compound	system	functional	remark	lowest segregation energy relative to the same kind of site in bulk CoSi2 (negative if bound) [eV]
Σ11 (113) symmetric tilt grain boundary about the [1-10] axis in fluorite CoSi2, with Ti substituting for Co	solute coverage 1.07 atoms/nm²	RPBE	not checked against measurements	-2.20